First-principles data

Compound & Symmetry & System & Theory & Remark & Surface formation energy [J/m²] \\
\hline
Y2SiSe & I41/amd & (110) surface, 8.1 Å film & MACE-MPA-0 (machine-learned potential) & - & 1.21 \\
iron germanide (Fe$_3$Ge) & Pm-3m & (3 1 1) slab, 4.3 Å thick film & MACE-MPA-0 (machine-learned potential) & doubtful: the cells may differ in a second way, such as a distortion that only some of them made, so their differences needn't come from the stated change & 1.78 \\